DFT (r2SCAN) gives an In atom (bonded to 5 O; 3.96 Å from the defect) at an O vacancy (charge 0; the missing O was bonded to 2 In and 1 Zn; nearest metals Zn at 1.6 Å, In at 1.9 Å, In at 2.5 Å, Ga at 3.0 Å and Ga at 3.5 Å) in reduced-density amorphous InGaZnO4 (ρ = 4.75 g cm⁻³) (remark: not checked against measurements; a learned potential made the glass; with the core hole its sign may differ) an initial-state In 1s core-level binding energy shift relative to the In average in the defect-free film of -0.02 eV and an initial-state In 1s core-level shift (CLS) from the same atom's binding energy in the pristine structure of 0.01 eV.